Q: What does r2SCAN on HSE06 geometries give for the complex formed by Y replacing Hf and Nb replacing Hf in monoclinic hafnium(IV) oxide (P2_1/c) (charge -1, spin 1/2, about C1 symmetry, nucleus: Hf with 7 O at 2.04 to 2.24 Å, 3.4 Å from the atom with the most spin) (remark: hardly checked against measurements for such a metal; the isotropic part lacks core polarization)?
A: The isotropic ¹⁷⁷Hf hyperfine coupling a is 17.8 MHz and the axial ¹⁷⁷Hf hyperfine coupling b (A∥ = a + 2b) is 0.29 MHz.